Calculated properties

ZrMo2O8, Nb substituting for Mo in a sheet, 25% Nb / PBE / thickness between the outermost atoms: 7.178 Å / doped-site bond distance d<sub>avg</sub>, averaged over the 4 nearest neighbours: 1.855 Å / relative change in area per atom: 0.560 %